Co2 Ga3 Ti3 (10-10) surface [#189], 17.1 Å thick film / r2SCAN meta-GGA / surface energy 2.47 J/m²
Cu1 Pd3 Zn1 (010) surface [#63], 8.3 Å thick film / r²SCAN+SOC (remark: doubtful) / work function 4.83 eV
Cu1 Ni2 Ti1 [#123], point defect Cu_Ni^{×}, 32-atom cell, chemical potentials of the pure elements / r²SCAN+rVV10 / formation energy 0.60 eV
Cd1 Ga1 S1 Sb1 [#160], point defect Ge_Ga, 1-in-7 replacement / r2SCAN meta-GGA / lattice constant a 4.254 Å / lattice constant c 20.96 Å / mean distance from the doped site to its 4 nearest neighbours 2.591 Å / change in volume per atom 0.885 %
Cu2 Ga4 Ni1 Sr1 (10-10) surface [#166], 5.9 Å thick film / DFT-LDA / calculated band gap 0.00 eV
O1 Zn1 (11-20) surface [#160], 9.7 Å thick film / HSE06 hybrid DFT / mean distance to the nearest neighbour 1.926 Å / distance between the film's outermost nuclei 8.101 Å / shortest distance between two atoms 1.854 Å
NdOBr [P4/nmm] / HISS / calculated band gap 0.00 eV
Ag3SbF12 [P-1], neutral Ag vacancy (2-fold site), 32-atom cell / DFT (PBEsol) / net spin moment of the cell 1 μB / largest spin moment on one atom 0.445 μB